Computed values

1. Al1 Fe1 La2 O6 (#12), (001) in-plane biaxial strain of +3%: MACE-MPA-0 (machine-learned potential) mean atomic volume 12 Å3/atom
2. Fe1 Mn1 Ni1 Pd1 (#47), at p = 3 GPa: DFT (PBEsol) a-axis lattice constant 3.616 Å, cell length b 3.626 Å, cell length c 3.654 Å, mass per unit volume 9.561 g/cm³, mean nearest-neighbour distance 2.560 Å, average of the 12 shortest interatomic distances from the Pd site 2.568 Å
3. ScInAl2O6 (Cm), on the lattice of InGaAl2O6: hybrid DFT (HSE06) calculated electronic band gap 4.7 eV
4. Al1 Mn1 Rh2 (#123): EV93 density of states within about 0.2 eV of the Fermi energy 0.499 states/eV per atom, mean magnitude of the group velocity on the Fermi surface 2.996 10⁵ m/s, spin polarization around the Fermi energy 64.06 %, largest local spin magnetic moment μ_spin 3.522 μB